DFT results

Within r2SCAN+U, the (11-1) surface of Ca3Co2O6 in C2/c (ending in 2 Ca over 2 O) is found to have an isotropic surface stress f (tensile positive) of 1.1 N/m.

Within r2SCAN+rVV10, a (010) slab of triclinic C7H7KO6S in P-1, #2 (outermost layer H, subsurface O) is found to have an isotropic surface stress f (tensile positive) of 0.4 N/m.

Within DFT (r2SCAN), a (103) slab of tetragonal CeAg2Ge2 in I4/mmm, #139 (outermost layer Ag, subsurface Ge) is found to have an isotropic surface stress f (tensile positive) of 0.8 N/m.

Within DFT (r2SCAN), a (101) slab of orthorhombic LaAg2 in Imma, #74 (outermost layer 2 Ag, subsurface La) is found to have an isotropic surface stress f (tensile positive) of 0.6 N/m.